Calculated properties

Cu4Sc3Si4 (space group No. 71)
functional: r2SCAN
permittivity at 633 nm (ε1): 0.24
permittivity at 633 nm (ε2): 13

AuPt4La2Ge3 (space group No. 115)
functional: r2SCAN
unscreened plasma energy of free electrons: 4.27 eV
least unscreened plasma energy over polarisations: 2.79 eV
lowest plasmon: 13.15 eV
plasmonic quality −ε1/ε2 at 633 nm: 0.11
sunlight absorbed by an opaque piece: 43 %
daylight through a 10 nm film: 32 %

Sn2ZnIr2 (space group No. 71), Ir-193 Mossbauer data
functional: r2SCAN
isomer shift against Ir metal (Ir): -0.47 mm/s

SnZnMgF6 (space group No. 149)
functional: r2SCAN
electrons per atom (filled shells, Zn 3d): 10
band centre from the valence band top (filled shells, Zn 3d): -4.43 eV
electrons per atom (filled shells, Sn 5s): 1.9
band centre from the valence band top (filled shells, Sn 5s): -3.15 eV
electrons per atom (filled shells, Sn 5p): 0.6
band centre from the valence band top (filled shells, Sn 5p): -4.78 eV

AlV6Sb (space group No. 200)
functional: r2SCAN
absorption of a small sphere in water (400 to 700 nm): 11 μm²/μm³
absorption of a small sphere in water (700 to 1350 nm): 3.9 μm²/μm³

Al4PbBaO8 (space group No. 44)
functional: r2SCAN
field gradient Vzz (Ba): -12.1 ×10²¹ V/m²
field gradient's asymmetry (Ba): 0.09
quadrupole coupling size (Ba): 68.8 MHz
highest NQR line (Ba): 34.4 MHz
field gradient Vzz (Pb): 8.73 ×10²¹ V/m²
field gradient's asymmetry (Pb): 0.21

Cs4HfS4 (space group I-42m)
functional: r2SCAN+rVV10
mean Bader basin volume (Cs): 39.7 Å³
mean Bader basin volume (Hf): 13.9 Å³
mean Bader basin volume (S): 40.8 Å³

Ga8NiCo2 (space group No. 65)
functional: r2SCAN
formation energy: -0.2 eV per atom